Computed values

r2SCAN predicts that ordered Cd0.75Zn0.25S0.5Te0.5 (space group Cmm2, orthorhombic) has a K0 of 51 GPa.
PET-OMat-S (machine-learned potential) predicts that HFeSe2 (space group Pnnm) has a K0 of 108 GPa.
r2SCAN+D3(BJ) gives Zn3Hg3Se3Te2S (space group P31m, trigonal) a K0 of 55 GPa.
r2SCAN predicts that Li4Zn4As3P (space group P-43m) has a K0 of 63 GPa.
PET-OMat-S+D3(BJ) (machine-learned potential) gives GeSSe (space group P3m1, trigonal) a K0 of 37 GPa.
PET-OMat-S (machine-learned potential) gives CdMg5Te5Se (space group P31m, trigonal) a K0 of 36 GPa.
PET-MAD-S 1.6 (machine-learned potential) predicts that Ag2PdSn (space group Pmn21) has a K0 of 102 GPa.
MACE-MPA-0 (machine-learned potential) gives Sn4Co8VTi3 (space group Pm-3m, cubic) a K0 of 170 GPa.
PET-OMat-S (machine-learned potential) predicts that ordered Nb0.5Ta0.5VSe4 (space group P-1, triclinic) has a K0 of 50 GPa.
PBE predicts that CuAgBr2 (space group P3m1, trigonal) has a K0 of 33 GPa.
PBEsol gives WVN2 (space group Imm2, orthorhombic) a K0 of 386 GPa.
r2SCAN predicts that ordered Mg0.5Hg0.5In2S4 (space group F-43m, cubic) has a K0 of 72 GPa.
GFN1-xTB (tight binding) predicts that Ni3CoSi8 (space group Pm-3m, cubic) has a K0 of 109 GPa.
PET-OMAD-S (machine-learned potential) gives ordered In0.25Al0.75As0.5Sb0.5 (space group Pm, monoclinic) a K0 of 55 GPa.
SevenNet-0 (machine-learned potential) gives ordered CuIn0.25Ga0.75O2 (space group P2/m, monoclinic) a K0 of 141 GPa.
Stillinger-Weber (force field) gives Zn4SeS2Te (space group Amm2) a K0 of 86 GPa.
PET-OMat-S+D3(BJ) (machine-learned potential) gives ordered Al0.375In0.625P0.25As0.25Sb0.5 (space group Cm, monoclinic) a K0 of 54 GPa.
PBE predicts that Hg2CdSTe2 (space group P3m1, trigonal) has a K0 of 39 GPa.
PBE predicts that ordered K2AgAs0.5P0.5 (space group Amm2, orthorhombic) has a K0 of 21 GPa.
PET-OMat-S (machine-learned potential) gives Sc3GaIn2N6 (space group Pm) a K0 of 154 GPa.
SevenNet-0 (machine-learned potential) predicts that SnSi7C6Ge2 (space group Pm) has a K0 of 155 GPa.
PET-OMat-S (machine-learned potential) gives ordered Ga0.2Al0.8As (space group Cm, monoclinic) a K0 of 65 GPa.
PET-MAD-S 1.6+D3(BJ) (machine-learned potential) gives zinc indium selenide (ZnIn2Se4) (space group Aem2, orthorhombic) a K0 of 37 GPa.
MEAM (force field) gives Ni9Fe2Mn (space group P-3m1, trigonal) a K0 of 182 GPa.